{"compound": "GaSBr", "space_group": "Pmmn", "system": "nanosheet, 1 layer", "method": "r2SCAN meta-GGA", "ionization potential (IP) [eV]": 6.7}
{"compound": "zinc-blende HfC", "space_group": "F-43m", "system": "(110) surface, 14.3 Å film", "method": "revTPSS", "ionization potential (IP) [eV]": 3.1}
{"compound": "Tl6TeO6", "space_group": "R-3", "system": "(0001) face, 7.5 Å film", "method": "DFT (PBE)", "ionization potential (IP) [eV]": 5.5}
{"compound": "In3NAs2", "space_group": "Imm2", "system": "(100) face, 8.0 Å film", "method": "DFT (PBEsol)", "ionization potential (IP) [eV]": 5.1}
{"compound": "ordered GaSe0.5S0.5", "space_group": "P-3m1", "system": "nanosheet, 2 layers", "method": "PBEsol+D3(BJ)", "ionization potential (IP) [eV]": 5.6}
{"compound": "Sc2BiO4Br", "space_group": "P4/mmm", "system": "(101) face, 7.2 Å film", "method": "HSEsol", "ionization potential (IP) [eV]": 6.1}
{"compound": "Na2Li2TeSe", "space_group": "R3m", "system": "(11-20) face, 11.8 Å film", "method": "DFT (PBE)", "ionization potential (IP) [eV]": 4.4}
{"compound": "Li4C2PN3", "space_group": "Amm2", "system": "(110) surface, 8.0 Å film", "method": "r2SCAN meta-GGA", "ionization potential (IP) [eV]": 5.1}
{"compound": "tetragonal hafnium oxide", "system": "(100) face, 3.6 Å film", "method": "DFT (PBEsol)", "ionization potential (IP) [eV]": 6.1}
{"compound": "LuY2Ni3Sb3", "space_group": "P3m1", "system": "(11-20) face, 4.5 Å film", "method": "DFT (PBE)", "ionization potential (IP) [eV]": 3.5}
{"compound": "In2GaP2Sb", "space_group": "P3m1", "system": "(11-20) surface, 6.4 Å film", "method": "r2SCAN meta-GGA", "ionization potential (IP) [eV]": 5.2}
{"compound": "bismuth antimonide (BiSb)", "space_group": "R3m", "system": "(11-20) face, 11.0 Å film", "method": "PBE+D3(BJ)", "ionization potential (IP) [eV]": 4.3}